Simulation summary

Formula & Symmetry & Theory & Mean Bader charge (Sr) [e] & Mean Bader charge (Ga) [e] & Mean Bader charge (Si) [e] \\
\hline
Sr2Ga3Si2 & C2/m & DFT (r2SCAN) & 1.35 & -0.39 & -0.76 \\